DFT results

Calculations on Ga₂NiRh₃ (space group P3̄m1) with HISS (remark: without LO-TO splitting) yield a highest Γ-point phonon frequency of 255 cm-1.
Calculations on RuW₄ (space group I4/mmm) with MACE-MPA-0 (machine-learned potential) (remark: without LO-TO splitting) yield a highest Γ-point phonon frequency of 155 cm-1.